| formula | symmetry | case | method | ionisation energy by HSE06 [eV] | electron affinity by HSE06 [eV] |
|---|---|---|---|---|---|
| trigonal O2 Sc2 Se1 | P-3m1 | (11-20) surface plane | HSE06, with the vacuum from r2SCAN+rVV10 | 4.57 | 2.46 |